{"formula": "Er2(SeO3)3", "sg": "No. 2", "xc": "derived from HSE06, and from the study of self-trapping (r²SCAN, with the carrier's self-interaction removed), with any spin-orbit correction", "remark": "4f levels left out", "calculated band gap, with any spin-orbit shift, less the depth of the self-trapped hole's level [eV]": 3.27}